{"formula": "HfGe3O8", "sg": "P-1, #2", "case": "P-1 ordering, 46% unlike pairs", "xc": "HSE06", "E − E(P2 ordering) [meV per atom]": -1.180}
{"formula": "Hf2ZrSnS8", "sg": "C2/m", "xc": "rev-vdW-DF2", "E − E(P2 ordering) [meV per atom]": 0.004}